Simulation summary

1. MgS in R3m, T/K = 300: r2SCAN meta-GGA frequency below which phonons contribute 50% of κ<sub>L</sub> in 100 nm grains 117 1/cm, frequency below which phonons contribute 90% of κ<sub>L</sub> in 100 nm grains 211 1/cm
2. CaTiS3 in Pnma, holes: r2SCAN+SOC (remark: The undoped crystal's own electrons and holes change the coefficient by 10 μV/K or more up to 10¹⁸ per cm³ at 600 K and up to 10¹⁹ at 900 K, and the second set's often at heavier doping and lower temperature too. Those values, of which some even have their sign reversed, hang on the gap, and on giving electrons and holes the same relaxation time. r2SCAN usually makes a gap too narrow. HSE06 gives these bands a gap of 1.00 eV) highest power factor normalised by the relaxation time at room temperature with a Seebeck coefficient of magnitude no less than 100 microvolts per K 4.3 ×10¹⁰ W/(m K² s), highest power factor normalised by the relaxation time at 600 K with a Seebeck coefficient of magnitude no less than 100 microvolts per K 22 ×10¹⁰ W/(m K² s)
3. CsCl-type TiBe: r2SCAN meta-GGA EPC constant λ 0.11, percentage of the electron-phonon coupling constant λ from the three lowest branches 81 %, T<sub>c</sub> 0.00 K, superconducting critical temperature T<sub>c</sub> (anisotropic calculation) 0.00 K, phonon-enhanced Sommerfeld coefficient 1.3 mJ/(K² mol of formula units), Fermi-level density of states g(E<sub>F</sub>) summed over spin 0.24 per eV per atom
4. D022 NbPd3 in I4/mmm: r2SCAN meta-GGA electrical resistivity along the a axis at room temperature 11 micro-ohm cm, c-axis resistivity at room temperature 20 micro-ohm cm